Computed values

r2SCAN meta-GGA gives Gd2LiNaO4 (P2/c, #13) a shear modulus of 50 GPa and a Young's modulus of 129 GPa.
r2SCAN+rVV10 gives O3-sodium chromite a shear modulus of 94 GPa and a Young's modulus of 230 GPa.
r2SCAN+rVV10 gives potassium magnesium carbonate (K2Mg(CO3)2) (R-3m, #166) a shear modulus of 27 GPa and a Young's modulus of 71 GPa.
r2SCAN meta-GGA predicts that SrPtSi (P213) has a shear modulus of 30 GPa and a Young's modulus of 81 GPa.